DFT results

[DFT (PBEsol)] BaEuIrZn6 in P3m1, trigonal, in the BaCaIrZn6 lattice: mean distance to the nearest neighbour = 2.707 Å, mean distance from the Eu site to its 18 nearest neighbours = 3.351 Å
[r2SCAN meta-GGA] LaRuPbSi in P21/m, monoclinic, +2% [010] uniaxial strain, lateral dimensions fixed: mean distance to the nearest neighbour = 2.639 Å, shortest distance from Si to its first shell of neighbours = 2.377 Å, longest distance from Si to its first shell of neighbours = 2.767 Å
[r2SCAN meta-GGA] Pt4Cu3AgSb8 in P-3m1, trigonal, in the Pt4Cu3AgBi8 lattice: mean distance to the nearest neighbour = 2.751 Å, mean distance from the Sb site to its 6 nearest neighbours = 2.893 Å
[DFT (PBEsol)] Ru3AgCo3 in R3m, rhombohedral, in the Ru3CuCo3 lattice: mean distance to the nearest neighbour = 2.461 Å, mean distance from the Ag site to its 12 nearest neighbours = 2.681 Å
[DFT (PBEsol)] Au2Sb3 in P63/mmc, hexagonal, in the Au2Bi3 lattice: mean distance to the nearest neighbour = 2.944 Å, mean distance from the Sb site to its first shell of neighbours = 3.005 Å
[r2SCAN meta-GGA] TiPdGe in Pnma, orthorhombic, +1% [001] uniaxial strain, lateral dimensions fixed: mean distance to the nearest neighbour = 2.536 Å, shortest distance from Ti to its first shell of neighbours = 2.661 Å, longest distance from Ti to its first shell of neighbours = 3.418 Å
[HSE06 hybrid DFT] HgZn4S3Se2 in Imm2, orthorhombic, +2.4% equibiaxial strain in (100), other strain components zero: mean distance to the nearest neighbour = 2.448 Å, shortest distance from Zn to its first shell of neighbours = 2.395 Å, longest distance from Zn to its first shell of neighbours = 2.504 Å
[r2SCAN meta-GGA] Sn2Si4GeC in Pm, +2.25% shear strain between [001] and [010]: mean distance to the nearest neighbour = 2.203 Å, shortest distance from Sn to its first shell of neighbours = 2.328 Å, longest distance from Sn to its first shell of neighbours = 2.733 Å
[r2SCAN meta-GGA] HfV2C2 in R-3m, rhombohedral, +3% [11-20] uniaxial strain, lateral dimensions fixed: mean distance to the nearest neighbour = 2.084 Å, shortest distance from V to its first shell of neighbours = 2.034 Å, longest distance from V to its first shell of neighbours = 2.066 Å
[r2SCAN meta-GGA] Y2VCo2 in Immm, on the lattice of Y2TaCo2: mean distance to the nearest neighbour = 2.593 Å, mean distance from the V site to its 4 nearest neighbours = 2.336 Å
[r2SCAN meta-GGA] filled skutterudite LaOs4As12, -2.4% [111] uniaxial strain, lateral dimensions fixed: mean distance to the nearest neighbour = 2.486 Å, shortest distance from Os to its first shell of neighbours = 2.436 Å, longest distance from Os to its first shell of neighbours = 2.450 Å
[HSE06 hybrid DFT] Zn4O3S in I-42m, +1.6% uniaxial strain along [110], other dimensions held: mean distance to the nearest neighbour = 2.045 Å, shortest distance from O to its first shell of neighbours = 2.004 Å, longest distance from O to its first shell of neighbours = 2.035 Å
[r2SCAN meta-GGA] PdAu in R-3m, rhombohedral, +3% equibiaxial strain in (11-20), other strain components zero: mean distance to the nearest neighbour = 2.855 Å, shortest distance from Au to its first shell of neighbours = 2.855 Å, longest distance from Au to its first shell of neighbours = 2.920 Å
[r2SCAN meta-GGA] Ca3MgMo4O16 in C2, monoclinic, sheared by +4.5% between the [001] and [010] axes: mean distance to the nearest neighbour = 1.886 Å, shortest distance from Mo to its first shell of neighbours = 1.753 Å
[DFT (PBEsol)] TaAu6Sb in P4/mmm, on the lattice of TaPd6Sb: mean distance to the nearest neighbour = 2.762 Å, mean distance from the Au site to its 12 nearest neighbours = 2.797 Å
[r2SCAN meta-GGA] scandium pyrogermanate in Fd-3m, cubic, in the Sc2Ti2O7 lattice: mean distance to the nearest neighbour = 1.968 Å, mean distance from the Ge site to its 6 nearest neighbours = 1.909 Å
[r2SCAN+rVV10] zinc cyanamide in R-3m, rhombohedral, +2% [1-100] uniaxial strain, lateral dimensions fixed: mean distance to the nearest neighbour = 1.465 Å, shortest distance from N to its first shell of neighbours = 1.230 Å, longest distance from N to its first shell of neighbours = 1.230 Å
[DFT (PBEsol)] SrCuCrS3 in Cmcm, spins 120° spiral: mean distance to the nearest neighbour = 2.402 Å
[r2SCAN meta-GGA] Y3InN in Pm-3m, cubic, in the Y3TiN lattice: mean distance to the nearest neighbour = 2.610 Å, mean distance from the In site to its 12 nearest neighbours = 3.408 Å
[HSE06 hybrid DFT] CsNaOsO4 in I-4, tetragonal, +2% [001] uniaxial strain, lateral dimensions fixed: mean distance to the nearest neighbour = 2.070 Å, shortest distance from O to its first shell of neighbours = 1.779 Å, longest distance from O to its first shell of neighbours = 1.779 Å
[HSE06+D3] Al2TeS4 in C2/m, +3% shear strain between [010] and [100]: mean distance to the nearest neighbour = 2.294 Å, shortest distance from Al to its first shell of neighbours = 2.194 Å, longest distance from Al to its first shell of neighbours = 2.308 Å
[HSE06+D3] ScBr2I in C2/m, monoclinic, +2.4% equibiaxial strain in (001), other strain components zero: mean distance to the nearest neighbour = 2.723 Å, shortest distance from I to its first shell of neighbours = 2.897 Å, longest distance from I to its first shell of neighbours = 2.897 Å
[r2SCAN meta-GGA] InGaAl10N10As2 in P1, triclinic, +3% [100] uniaxial strain, lateral dimensions fixed: mean distance to the nearest neighbour = 1.953 Å, shortest distance from In to its first shell of neighbours = 2.200 Å, longest distance from In to its first shell of neighbours = 2.257 Å
[DFT (PBEsol)] NaLiNb2Te4 in P-3m1, trigonal, in the NaLiNb2Se4 lattice: mean distance to the nearest neighbour = 2.657 Å, mean distance from the Te site to its 6 nearest neighbours = 2.690 Å